DFT results

We ran DFT (r2SCAN) on triclinic Sc₃NbMn₈ in #1 (remark: metallic, and in good metals electrons carry most of the heat) and found that its B/G ratio is 1.11, its longitudinal wave velocity is 5.15 km/s, its transverse speed of sound is 3.29 km/s, its Debye sound velocity v_D is 3.62 km/s, its Debye temperature T_D is 424 K and its κ_min is 1.0 W/m-K.
When monoclinic CuCo(SO₄)₂ in #14 is calculated with hybrid DFT (HSE06), the computed VBM–CBM gap is 3.21 eV.
We ran DFT (r2SCAN) on monoclinic Hf₂MnGa₆ in #12 and found that its V_zz at the Hf nucleus is -11.6 ×10²¹ V/m², its electric field gradient asymmetry η at the hafnium nucleus is 0.47, its Hf quadrupolar coupling magnitude is 949 MHz, its max. NQR freq. (Hf) is 199 MHz, its V_zz at the Mn nucleus is 2.43 ×10²¹ V/m² and its electric field gradient asymmetry η at the manganese nucleus is 0.32.
When tetragonal Rh₂PdPt in #99 is calculated with DFT (r2SCAN), the NN Rh–Rh separation is 2.63 Å, the NN Pd–Pd separation is 2.73 Å and the NN Pt–Pt separation is 2.73 Å.
When tetragonal Ca₂Pd₃GaAl₄ in #115 is calculated with DFT (r2SCAN), the ρλ along the worst axis is 27.2 ×10⁻¹⁶ Ω m².
We ran DFT (r2SCAN) on ErBi2O4Cl in P4/mmm and found that its O 2p electron count per atom (filled states) is 5.0, its occupied O 2p band center relative to the valence band maximum is -2.34 eV, its Cl 3p electron count per atom (filled states) is 5.6 and its occupied Cl 3p band center relative to the valence band maximum is -2.04 eV.
When tetragonal BaPt₂In₂ in #139 is calculated with DFT (r2SCAN), the In 5p electron count per atom (filled states) is 2.1 and the mean energy of the filled indium 5p states measured from the Fermi level is -3.48 eV.
We ran DFT (r2SCAN) on Sc5HfAl2 in Pbam and found that its computed E_g (with SOC) is 0.00 eV.